| Crystal | System | Functional | Remark | IR intensity per cell with the field normal to the surface [km/mol] |
|---|---|---|---|---|
| α-cristobalite SiO2(101) surface with 4.9 single silanol groups per nm² | band of the symmetric Hf-O stretch of O bonded to two Hf (mixed with the symmetric Hf-O stretch of OH bonded to two Hf; one mode per cell) at the reacting site after the step Hf-O-H* + HfCl4 → Hf-O-HfCl3* + HCl (earlier: HfCl4 binds at O-H and loses Cl as HCl, then H2O replaces the grafted group's Cl with OH, releasing HCl (three times)), cell area 1.6 nm² | rev-vdW-DF2 | not checked against measurements; the product may have lower forms; less sure, as it couples to atoms that were held | 15 |
| clean Si(001)-2×1 | band of the bend of SiH bonded to Ge and two Si (2 modes per cell) at the reacting site after the step SiH2Cl2(g) → SiHCl2* + H* (at the two atoms of one dimer (bare Si and bare Ge)), 2.4 nm² cell | r²SCAN+rVV10 | not checked against measurements; the product may have lower forms | 0.4 |